Q: What does HSE06 on r2SCAN+rVV10 geometries give for the P21/c monoclinic phase of HfO2 with Mg dopants on 6.25% of cation sites and Nb co-dopants on 12.5% (no applied stress, one SQS realization with cell contents Hf26Nb4Mg2O64) (remark: not checked against measurements)?
A: The highest filled level relative to the polar Pca21 phase's (aligned at the anions) is -0.20 eV and the lowest empty level relative to the polar Pca21 phase's (aligned at the anions) is 0.04 eV.

Q: What does HSE06 on r2SCAN+rVV10 geometries give for monoclinic (P21/c) Hf0.5Zr0.5O2 with Y on 3.12% of the cation sites and P on 3.12% of the cation sites (stress-free, one quasi-random Hf15Zr15YPO64 cell) (remark: not checked against measurements)?
A: The highest filled level relative to the polar Pca21 phase's (aligned at the anions) is 0.00 eV and the lowest empty level relative to the polar Pca21 phase's (aligned at the anions) is -0.11 eV.

Q: What does HSE06 on r2SCAN+rVV10 geometries give for antipolar orthorhombic (Pbca) Hf0.75Zr0.25O2 with Ga on 12.5% of the cation sites and compensating vacancies on 3.12% of the O sites (stress-free, one quasi-random Hf21Zr7Ga4O62 cell) (remark: not checked against measurements)?
A: The highest filled level relative to the polar Pca21 phase's (aligned at the anions) is 0.02 eV and the lowest empty level relative to the polar Pca21 phase's (aligned at the anions) is -0.05 eV.

Task: estimate the HSE06 on r2SCAN+rVV10 geometries result for antipolar orthorhombic Pbca Hf0.5Zr0.5O2 with cation fractions of 6.25% magnesium and 12.5% tantalum (no applied stress, one SQS realization with cell contents Hf13Zr13Ta4Mg2O64) (remark: not checked against measurements).
Answer: highest filled level relative to the polar Pca21 phase's (aligned at the anions) 0.08 eV and lowest empty level relative to the polar Pca21 phase's (aligned at the anions) -0.14 eV

Q: What does HSE06 on r2SCAN+rVV10 geometries give for non-polar orthorhombic (Pbcn) HfO2 with Ba on 3.12% of the cation sites and Mo on 3.12% of the cation sites (stress-free, one quasi-random Hf30BaMoO64 cell) (remark: not checked against measurements)?
A: The highest filled level relative to the polar Pca21 phase's (aligned at the anions) is -0.41 eV and the lowest empty level relative to the polar Pca21 phase's (aligned at the anions) is 0.31 eV.

Task: estimate the HSE06 on r2SCAN+rVV10 geometries result for tetragonal (P42/nmc) Hf0.25Zr0.75O2 with Mg on 6.25% of the cation sites and compensating vacancies on 3.12% of the O sites (stress-free, one quasi-random Zr23Hf7Mg2O62 cell) (remark: not checked against measurements).
Answer: highest filled level relative to the polar Pca21 phase's (aligned at the anions) -0.16 eV and lowest empty level relative to the polar Pca21 phase's (aligned at the anions) 0.28 eV

Task: estimate the HSE06 on r2SCAN+rVV10 geometries result for HfO2:La (monoclinic P21/c, 12.5 cat.% La, compensating V_O at 3.12% of O sites, dopants sequentially filling adjacent cation planes ⊥ polar-phase c axis) (no external stress, supercell composition Hf28La4O62) (remark: not checked against measurements; the polar phase is strongly distorted).
Answer: highest filled level relative to the polar Pca21 phase's (aligned at the anions) -0.10 eV and lowest empty level relative to the polar Pca21 phase's (aligned at the anions) 0.22 eV

Q: What does HSE06 on r2SCAN+rVV10 geometries give for Hf0.5Zr0.5O2:Gd,F (antipolar Pbca, Gd = 12.5% of cations, F = 6.25% of anions) (no applied stress, one SQS realization with cell contents Hf14Zr14Gd4O60F4) (remark: not checked against measurements; 4f levels left out)?
A: The highest filled level relative to the polar Pca21 phase's (aligned at the anions) is -0.04 eV and the lowest empty level relative to the polar Pca21 phase's (aligned at the anions) is -0.12 eV.